First-principles data

At the MS-PBEl level, the (11-20) face of TaZr2C2N (space group No. 156) (thickness t = 6.5 Å) (remark: doubtful: it includes the strain energy of another functional's geometry) shows a surface energy per unit area of 2.88 J/m2.
According to r²SCAN+rVV10, a substitutional vanadium impurity at the molybdenum site (site 1 of 3) in SnMo3S7Te (space group No. 156) (substitution level 1/9) has a D(E) averaged from about 0.4 eV below to about 0.4 eV above E_F of 0.135 states/eV per atom.
At the rMS-RPBEl level, the (100) face of OsLaGe3 (space group No. 107) (thickness t = 4.4 Å) (remark: doubtful: it includes the strain energy of another functional's geometry) shows a surface energy per unit area of 1.20 J/m2.
At the r2SCAN level, a neutral tellurium-on-palladium antisite (Te(Pd)) in Pd3Te8 (space group No. 148) (Pd-rich environment, 33 atoms per supercell) shows an energy of formation of 2.41 eV.
At the BEEF-vdW level, a substitutional indium impurity at the lead site (In(Pb)) in SnPbS2 (space group No. 14) (substitution level 1/8) shows a computed largest E_g near the Fermi energy of 0.775 eV and a computed energy gap between occupied and unoccupied states of 0.000 eV. Experiment gives undoped SnPbS2 (Pnma) an optical gap of 1.05 eV.
At the PET-OMat-S (machine-learned potential) level, Pt4NiPd4 (space group No. 139) shows a bulk modulus B_0 of 198 GPa.
At the PBEsol level, Rh3Ir4 (space group No. 139) shows a computed band-gap energy of 0.00 eV.
According to r2SCAN, the (001) surface of GeO2 (space group C2/m) (10.6 Å film) has a surface energy per unit area of 0.71 J/m2.
At the r2SCAN level, MnSc2S4 (space group No. 141) (remark: not the ground state) shows a computed largest E_g near the Fermi energy of 1.093 eV and a computed energy gap between occupied and unoccupied states of 1.093 eV.
According to LDA, a neutral zinc vacancy (V(Zn)) (site 2 of 3) in Zn3MgS3Te (space group No. 6) (32-atom cell, μ_i = μ_i(pure element)) (remark: doubtful: it includes the strain energy of another functional's geometry) has an energy of formation of 3.20 eV.
At the r²SCAN-L level, Ca7Sr (space group No. 225) shows a D(E) averaged from about 0.4 eV below to about 0.4 eV above E_F of 1.179 states/eV per atom.
According to HSE03, Pt2Cu2RuTa (space group No. 44) has a computed band-gap energy of 0.00 eV.
According to PET-OMat-S (machine-learned potential), a substitutional tantalum impurity at the niobium site (Ta(Nb)) in cubic NbBaO3 (substitution level 1/8) has a substitution energy E_sub of -0.62 eV.
At the PBEsol level, a substitutional cadmium impurity at the silver site (Cd(Ag)) in CuAgNiCo (space group No. 25) (substitution level 1/8) shows a D(E) averaged from about 0.4 eV below to about 0.4 eV above E_F of 1.081 states/eV per atom, a degree of spin polarisation around E_F of -62.12 %, a cell spin magnetic moment of 16.31 μB and a maximum site-projected spin moment of 1.721 μB.
At the r²SCAN+SOC level, a neutral selenium vacancy (V(Se)) (site 2 of 2) in Cd2PbSe3 (space group No. 15) (36-atom cell, μ_i = μ_i(pure element)) (remark: doubtful: it includes the strain energy of another functional's geometry) shows an energy of formation of 2.39 eV.
At the r2SCAN level, the (11-20) face of Sn2Pd4ScY (space group No. 166) (thickness t = 6.9 Å) shows a computed band-gap energy of 0.00 eV.
At the HSE06 level, a (001) slab of Co3Ru2 (≈13-Å-thick layer, film plane {110} in the underlying cubic frame, outermost Ru exchanged for Pd) shows a computed band-gap energy of 0.00 eV.
According to r²SCAN+SOC, the (100) face of Ag5Pt7 (space group No. 10) (thickness t = 5.9 Å) has a workfunction of 5.16 eV.
At the PET-MAD-S 1.6 (machine-learned potential) level, a substitutional lead impurity at the indium site (Pb(In)) in InLaPo2 (space group No. 38) (substitution level 1/6) shows a substitution energy E_sub of 0.20 eV.
According to r²SCAN+SOC, Pt15ZnSc8 (space group No. 5) has a D(E) averaged from about 0.4 eV below to about 0.4 eV above E_F of 0.259 states/eV per atom.
According to r²SCAN+rVV10, Na substituting for Si in 1T-SiTe2 (space group P-3m1) (1 in 9) has a substitution energy E_sub of -0.12 eV.
At the BEEF-vdW level, a substitutional indium impurity at the niobium site (In(Nb)) in NbSr2O4 (space group No. 139) (substitution level 1/5) shows a D(E) averaged from about 0.4 eV below to about 0.4 eV above E_F of 0.276 states/eV per atom.
At the r2SCAN level, a (100) slab of Ni5Pd2Co2 (≈10-Å-thick layer with the outermost Co substituted by Mn, indices in the ordered crystal's lattice basis) shows a workfunction of 3.97 eV.
According to r²SCAN+SOC, the (001) face of Nb2Ti2C3 (space group No. 12) (thickness t = 10.5 Å) (remark: doubtful: it includes the strain energy of another functional's geometry) has a surface energy per unit area of 2.57 J/m2.
According to PBEsol, a substitutional zinc impurity at the gallium site (Zn(Ga)) in Al2GaInO6 (space group No. 160) (substitution level 1/4) has a substitution energy E_sub of 2.83 eV.
At the r²SCAN+D3(BJ)-ATM level, the (110) face of Zr5Sc4 (space group No. 139) (thickness t = 20.2 Å) shows a surface energy per unit area of 1.36 J/m2.
According to MACE-MPA-0 (machine-learned potential), Sn4Se5 (space group I4/m) has a ΔH_f of -0.39 eV per atom.
At the HSE06 level, the (010) surface of TiMo3 (space group Immm) (8.8 Å film) shows a workfunction of 4.55 eV.
At the PBEsol level, the (101) face of Al2BaGe2 (space group No. 139) (thickness t = 16.1 Å) shows an average nearest-neighbor distance of 2.731 Å, a slab thickness between the outermost nuclei of 14.87 Å and a shortest interatomic distance of 2.496 Å.
According to MS-B86bl, a substitutional arsenic impurity at the niobium site (As(Nb)) in A15 SnNb3 (space group No. 223) (substitution level 1/24) has a D(E) averaged from about 0.4 eV below to about 0.4 eV above E_F of 0.922 states/eV per atom.
At the r²SCAN+D4 level, Ag2BaF12 (space group No. 115) (remark: doubtful: it includes the strain energy of another functional's geometry) shows a ΔH_f of -1.52 eV per atom.
At the BLYP level, neutral interstitial hydrogen (H(i)) in InZrSb2 (space group No. 38) (24-atom supercell) shows a D(E) averaged from about 0.4 eV below to about 0.4 eV above E_F of 0.355 states/eV per atom.